DFT results

Task: estimate the r2SCAN molecular dynamics result for one impact of a neutral 25 eV Ar atom on amorphous Al<sub>2</sub>O<sub>3</sub> with no surface termination (along the surface normal, aimed 0.1 Å off the outermost atom (O), line of flight 0.10 Å from O at the top and 1.49 Å from Al 0.5 Å down from the top, substrate at 0 K, depths positive below the host's highest atom, negative above) (remark: one trajectory, not a mean; a learned potential made the glass).
Answer: nearest-neighbor distance of the projectile at t = 62.6 fs 2.59 Å, nearest-neighbor distance of the projectile at t = 103.8 fs 2.75 Å, nearest-neighbor distance of the projectile at t = 146.3 fs 2.95 Å, nearest-neighbor distance of the projectile at t = 186.8 fs 2.97 Å, nearest-neighbor distance of the projectile at t = 261.4 fs 2.98 Å and nearest-neighbor distance of the projectile at t = 297.4 fs 3.48 Å

Task: estimate the r2SCAN on r2SCAN+rVV10 geometries result for a freestanding (111)-oriented HfO<sub>2</sub> thin film 6 cation layers thick, cut from the ferroelectric orthorhombic Pca2_1 phase (silicon substituted for hafnium in the surface cation layer on the positive polar side, 1 per 90 Å² (1×2) cell, each cell with 2 OH⁻ added on the positive side and 2 H⁺ on the negative, polar axis along c) (remark: not checked against measurements; sensitive to the arrangement of H).
Answer: doping-induced change in the vacuum level difference (positive polar surface minus negative polar surface) 0.21 eV

Q: What does DD-RSH-CAM give for interstitial Ru (Ru<sub>i</sub>) in rhombohedral Bi<sub>3</sub>SbTe<sub>6</sub> [R-3m] (ordered phase of the alloy)?
A: The nearest-neighbour Ru–Te distance, charge state +2 is 2.74 Å and the nearest-neighbour Ru–Sb distance, charge state 0 is 2.68 Å.

Task: estimate the r2SCAN with HSE06 band edges result for Ba on In's site in InAl3As4 [P-43m] (an ordered alloy) (remark: this method missed its lab check).
Answer: highest stable charge state 1 e and lowest thermodynamically stable charge state -1 e

Q: What does PBE0-D3(BJ)//ωB97X-D3(BJ) give for the gas-phase abstraction SiH(N(CH3)2)3 + O → Si(N(CH3)2)3 + OH?
A: The enthalpy change of the reaction at 298 K is -48.1 kJ/mol.

Task: estimate the DFT-r2SCAN result for an O atom (bonded to 1 In and 2 Ga; 2.77 Å from the defect) at interstitial H (charge +1; as a hydroxyl; nearest metals Ga at 2.5 Å, In at 2.6 Å, Ga at 2.6 Å, Ga at 2.7 Å and In at 2.8 Å) in a-In-Ga-O (cation ratio In:Ga = 1:5) (remark: not checked against measurements; a learned potential made the glass; without the cell's charged background, about 0.2 eV higher per unit of positive charge; with the core hole its sign may differ).
Answer: initial-state chemical shift of the O 1s binding energy from its mean in the defect-free film 0.34 eV and O 1s BE shift (initial state only, same atom, defective minus pristine) 0.14 eV

Q: What does r2SCAN+rVV10 give for pyridine adsorbate on pristine NiO(100) (molecular adsorbate, areal density 0.73 nm⁻²) (remark: no Hubbard U)?
A: The net QTAIM charge of the adsorbate is 0.06 e, the vacuum level shift ΔE<sub>vac</sub> due to adsorption is -0.90 eV and the absolute net spin population of the adsorbate from Hirshfeld analysis is 0.03 μB.

Q: What does RPBE + harmonic transition-state theory on rescaled rev-vdW-DF2 geometries and vibrations give for outward B diffusion at Cu(110) (1.8 B/nm², subsurface (≤ 2.15 Å deep) → surface, most stable site of each) (remark: not checked against measurements; a host atom moved far off its site; the saddle leads to a state with a displaced host atom)?
A: The rate constant at 200 °C expressed as log₁₀(k/s⁻¹) is 10.3, the rate constant at 300 °C expressed as log₁₀(k/s⁻¹) is 10.7 and the rate constant at 400 °C expressed as log₁₀(k/s⁻¹) is 11.1.

Task: estimate the r2SCAN+rVV10//rev-vdW-DF2 result for the reaction Ir(hfac)(CO)2(g) + 1/2 N2H4(g) → Ir(s) + 2 CF3CHO(g) + HCN(g) + 2 CO(g) (hfac: hexafluoroacetylacetonate) (remark: this method missed its lab check, putting depositions too far uphill).
Answer: reaction energy (electronic) 3.53 eV, Δ<sub>r</sub>G at 200 °C, p<sub>i</sub> = 1 bar for every gas 0.34 eV, Δ<sub>r</sub>G at 300 °C, p<sub>i</sub> = 1 bar for every gas -0.25 eV and Δ<sub>r</sub>G at 400 °C, p<sub>i</sub> = 1 bar for every gas -0.84 eV

Task: estimate the DD-r2SCAN result for a Zn-on-Ga substitution neighboring a Mg-on-Ga substitution (ZnGa–MgGa) in beta-Ga<sub>2</sub>O<sub>3</sub> (lowest-energy configuration for each charge state) (remark: the pair may not be bound; not checked against measurements).
Answer: lowest diagonal component of the elastic dipole tensor in its principal axes, for charge state -2 and a Fermi level at the valence band edge (positive if it swells the crystal) 6.8 eV, intermediate principal double-force moment of the defect (elastic dipole, positive = expansive), charge -2, Fermi level at the top of the valence band 7.7 eV and elastic dipole tensor, max. principal value (q = -2, E<sub>F</sub> at VBM, > 0 for expansion) 9.6 eV

Task: estimate the DFT-PBEsol result for the band of the Mo-N stretch of N bonded to two C and Mo (3 modes per cell) at the reacting site before the step O-Mo(NMe2)3* → O-MoH(NMe2)2* + MeN=CH2 (earlier: Mo(NMe2)4 binds at O-H and loses NMe2 as HNMe2) on α-cristobalite SiO2(101) with 4.9 single silanols per nm² (1.6 nm² cell) (remark: not checked against measurements; less sure, as it couples to atoms that were held; rough, from few k-points).
Answer: sum of the two in-plane components of the infrared intensity per cell 71 km/mol

Q: What does PBEsol on HSE06 geometries give for a Pd-on-Si substitution (PdSi) in 4H-CSi [P6<sub>3</sub>mc] (4H polytype, charge +1, spin 1/2, on the hexagonal site of Si, about C3v symmetry, nucleus: C with 3 Si at 1.88 to 1.90 Å and 1 Pd at 2.02 Å, 3.38 Å from the atom with the most spin, mean of 3 alike)?
A: The isotropic ¹³C hyperfine coupling constant is 2.61 MHz, the dipolar ¹³C hyperfine coupling constant T (A∥ = a<sub>iso</sub> + 2T) is 5.01 MHz and the spin-up minus spin-down electron count in the atom's Voronoi cell is 0.052 electrons.